Computed values

HgTi (110) [P4/mmm] (12.7 Å film) was studied in HISS, where its WF equals 3.95 eV.